N2 adsorbate on the Ru(0001) slab with a pre-existing adlayer of 1.9 Cp rings/nm², slab area 1.59 × 10⁻¹⁴ cm² per cell by RPBE//rev-vdW-DF2 (remark: the same calculation in rev-vdW-DF2 missed its lab check on clean surfaces; the clean surface's cell may differ in width) => change in adsorption energy from the clean surface (positive if weaker) 0.07 eV
amorphous Ga-Zn oxide (Ga:Zn = 1:1), O atom (bonded to 2 Ga and 1 Zn; 2.84 Å from the defect) at an O vacancy with one H 2.2 Å away (charge -1; as H on metal; the missing O was bonded to 2 Ga and 2 Zn; the metals nearest to the vacant site are Ga at 1.4 Å, Ga at 1.6 Å, Zn at 2.1 Å, Zn at 2.6 Å and Zn at 2.7 Å) by DFT-r2SCAN (remark: such values missed their lab check; a learned potential made the glass; metals trap two of the electrons) => quadrupole coupling C_Q of ¹⁷O 5.19 MHz, field-gradient asymmetry η 0.66
the first transition state in the aqueous cleavage of the Si-C bond of SiF3-CH2CH2SiH3 (a cluster model of SiC or SiCO) by HF, 3 further explicit waters, etchant at 1 mol/L, associative path; at this point: Si-F forms and 2 H transfers by ωB97M-V/SMD//B3LYP-D4 => Si-C Wiberg bond order (bond to the leaving group) 0.80, intrinsic atomic orbital charge on the central Si 1.98 e, intrinsic atomic orbital charge on the leaving C -0.74 e, Si-F Wiberg bond order (forming bond) 0.18
O diffusion along the metastable form of the coincidence interface of Mo(110) with two sheets of graphene, 16:22 coincidence cell, 6.2° rotation, graphene strained -0.1% and -2.6% by r²SCAN+rVV10 (remark: the same calculation in r2SCAN missed its lab check; an idealized interface; some host atoms leave their sites in the lowest form; the clean interface may be only metastable) => segregation energy from its most stable site in bulk Mo (negative if bound) -3.20 eV
initially bare Al(110), then modified (added F: 6.7 per nm²), recoil ejection of AlF from the surface, kick along the outward normal to the group AlF as a whole with ligands that it shared with its neighbours, which has 7 Al-Al and 1 F-Al bonds to the surface and whose Al lies 3.85 Å below the highest atom, 0.90 nm² cell at 0 K, one trajectory after a recoil of 4.446 eV by r²SCAN molecular dynamics => force pulling the AlF back (at 226.79 fs) 0.09 eV/Å, force pulling the AlF back (at 295.44 fs) 0.03 eV/Å, force pulling the AlF back (at 383.71 fs) 0.04 eV/Å, force pulling the AlF back (at 485.05 fs) -0.03 eV/Å, force pulling the AlF back (at 576.58 fs) -0.07 eV/Å
RuAl in Pm-3m, adsorbed atomic Cl on the (110) surface, unreconstructed, with the step along [1-11], on the vicinal (5 4 -1) surface with terraces 10.9 Å wide, one Cl per 10.3 Å of step, with Cl in the terrace's middle, bonded to 2 Ru of the terrace and 1 Al of the terrace by DFT-PBEsol (remark: not checked against measurements) => energy relative to its best terrace site 0.07 eV
amorphous form of Ga2O3, O atom (bonded to 3 Ga; 3.93 Å from the defect) at interstitial H (charge -1; as a hydroxyl; nearest metals Ga at 2.4 Å, Ga at 2.5 Å, Ga at 2.8 Å, Ga at 3.0 Å and Ga at 3.0 Å) by DFT-r2SCAN (remark: such values missed their lab check; a learned potential made the glass; metals trap two of the electrons; includes a lasting rearrangement of the glass) => quadrupole coupling C_Q of ¹⁷O 4.82 MHz, field-gradient asymmetry η 0.88
a-In–Ga–Zn–O with cation ratio In:Ga:Zn = 1:1:2, Zn atom (neighbours O at 1.88, 1.89 and 1.95 Å; nearest metal In at 2.95 Å; 2.12 Å from the defect) at an O vacancy (charge +2; the missing O was bonded to 1 Ga and 3 Zn; nearest metals Zn at 2.1 Å, Zn at 2.3 Å, Ga at 2.9 Å, Zn at 2.9 Å and Zn at 3.4 Å) by r²SCAN ΔSCF (remark: not checked against measurements; a learned potential made the glass; without the cell's charged background, about 0.2 eV higher per unit of positive charge) => core-level Zn 2p binding-energy shift (relative to its element's mean in the defect-free film) 0.68 eV